{"compound": "uncovered (110) face of tantalum", "system": "surface Ta atom (bonded to H and 10 Ta, and to C and Pt of the adsorbate; 0.2 Å above the adsorbate-free surface's top heavy atom) beside reacted Pt(MeCp)Me3 (split into C8H13Pt (on Ta) and CH3 (on Ta)), coverage 0.81 per nm²", "method": "RPBE ΔSCF on r2SCAN+rVV10 geometries", "remark": "its lab check passed, but had no case like this; other products may be lower", "Ta 4f7/2 core-level binding energy relative to EF (calibrated against one experimental peak) [eV]": 22.24, "ΔEB(Ta 4f7/2) relative to the substrate line [eV]": 0.67}
{"compound": "clean cubic TaN(100) in a distorted geometry", "system": "surface Ta atom (bonded to 5 N, and to Cl of the adsorbate; 0.6 Å below the adsorbate-free surface's top heavy atom; one of 3 alike) beside reacted InCl3 (split into Cl2In (on Ta) and Cl (on Ta)), coverage 0.65 per nm²", "method": "r2SCAN ΔSCF on r2SCAN+rVV10 geometries", "remark": "its lab check passed, but had no case like this; the thin slab distorts; the surface is metastable, as it has a lower form; the slab is probably too thin, so it may be 0.4 eV off; its calibration, in a metal, may not carry over; other products may be lower", "Ta 4f7/2 core-level binding energy relative to EF (calibrated against one experimental peak) [eV]": 24.09}